Q: What does PET-MAD-S 1.6 (machine-learned potential) give for CdInAsS (R3m, No. 160)?
A: The C44 is 17.45 GPa, the isotropic Poisson ratio (VRH) is 0.341, the longitudinal sound velocity v_l (polycrystalline) is 4.024 km s⁻¹, the S-wave velocity of the polycrystalline material is 1.979 km s⁻¹ and the Debye temperature (elastic) is 220.5 K.

Task: estimate the rVV10 result for ScSb₃STe₅ (Pm, No. 6).
Answer: bulk modulus K 31 GPa

Q: What does DFT (r2SCAN) give for Rb₄K₂OTe₂ (I4/mmm, No. 139)?
A: The mass per unit volume is 3.490 g cm⁻³, the average nearest-neighbor distance ⟨d_NN⟩ is 2.859 Å, the a is 7.684 Å, the cell length c is 11.14 Å, the mean Rb NN distance is 2.621 Å and the mean K NN distance is 2.516 Å.

Task: estimate the hybrid DFT (HSE06) result for Y₂Ag₂Ga (Cmmm, No. 65) (on the lattice of Y2Cu2Ga).
Answer: calculated band gap 0.00 eV

Task: estimate the hybrid DFT (HSE06) result for In₂GaTe₂Se (P3̄m1, No. 164) (+1.5% biaxial strain in the (11-20) plane).
Answer: mean atomic volume 27.1 Å3/atom

Task: estimate the DFT (PBEsol) result for La4IrZn3 (P4/mmm) (remark: without LO-TO splitting).
Answer: maximum zone-center phonon frequency (no LO-TO splitting) 155 cm⁻¹

Task: estimate the LDA (VWN) result for WMoGe₄ (P4/mmm, No. 123).
Answer: density of states N(E) averaged over approximately E_F ± 0.4 eV 0.269 states/eV per atom

Task: estimate the MACE-MPA-0 (machine-learned potential) result for HgZn₃Se₂Te₂ (R3m, No. 160) (-1% uniaxial strain along [1-100]).
Answer: mean atomic volume 28.3 Å3/atom

Task: estimate the DFT (LDA) result for full-Heusler TiRu₂Al.
Answer: density of states N(E) averaged over approximately E_F ± 0.2 eV 0.891 states/eV per atom and average band velocity magnitude at E_F 3.513 10⁵ m/s

Task: estimate the DFT (r2SCAN) result for LaRhSn₃ (I4mm, No. 107).
Answer: mean atomic volume 25.1 Å3/atom

Task: estimate the DFT (PBEsol) result for CsRb₂WO₃F₃ (R3, No. 146).
Answer: mass per unit volume 5.073 g cm⁻³, average nearest-neighbor distance ⟨d_NN⟩ 2.196 Å, a 6.520 Å, cell length c 15.81 Å, average distance from Rb to its 6 nearest neighbors 2.831 Å and average distance from Cs to its 6 nearest neighbors 3.067 Å

Task: estimate the DFT (r2SCAN) result for Heusler NbCo2Al (Fm-3m) (+1.6% biaxial strain in the (001) plane).
Answer: lowest optical phonon frequency at Γ (imaginary shown as negative) 213.4 cm⁻¹